DFT results

When a top Sc atom (originally bonded to 5 F) carrying 3 CH3 (the surface has 3 F fewer) on ScF3(100) (5-fold-coordinated site) (surface unit cell of 1.62 nm²) is calculated with r2SCAN+rVV10, the Bader charge of the Sc atom is 2.08 e, the total Bader charge of the ligands is -1.72 e, the outward displacement of the Sc atom is 0.96 Å, the length of the Sc atom's shortest bond to the surface is 2.04 Å and the number of the Sc atom's remaining bonds to the surface is 3.